BFe4Gd (space group No. 191) / r2SCAN meta-GGA / formation energy: -0.16 eV per atom
Ag3Mg2 (space group No. 139) / r²SCAN+rVV10 / shear modulus of elasticity: 22 GPa / Young's modulus E: 60 GPa
IrO4Ti (space group No. 65) / r2SCAN meta-GGA / mean atomic volume: 10.6 A^3/atom
(010)-oriented Cs2NiSb2 surface (space group No. 63) / the study of adsorption in HSE06+D4 (starting from r²SCAN's structures) (remark: at this coverage) / HSE06+D4 adsorption energy of hydrogen: 0.74 eV / difference in adsorption energies (H minus CO) at the HSE06-D4 level: 0.99 eV
Cu9Si2O8(NO3) (space group P1) / r2SCAN meta-GGA / K_0: 75 GPa
Ag2GaInTe4 (space group No. 82), V_Ag[0], Ag-rich growth conditions / r2SCAN meta-GGA / E_form: 0.52 eV
(110)-oriented B6Ni21Ti2 surface (space group No. 225), spin-unpolarized / r2SCAN meta-GGA / surface energy σ: 2.68 J m-2
O2Si (space group No. 122), Li_i / r2SCAN meta-GGA / lattice volume expansion due to a single lithium interstitial: 9.3 Å^3 / ΔM_tot of the cell on adding one Li atom: 0.00 μ_B
grattarolaite (Fe3O3(PO4)) (space group R3m), (31-42) surface / r2SCAN meta-GGA (remark: may be polar) / surface energy σ: 1.19 J m-2
BSc3Tl (space group No. 221) / r²SCAN+rVV10 / magnetization M: 0.00 μB/atom
(010)-oriented InS6Sc3 surface (space group No. 15) / r2SCAN meta-GGA / surface energy σ: 0.29 J m-2
LaZr4Se8 (space group R-3m) / r2SCAN meta-GGA / mean atomic volume: 27.2 A^3/atom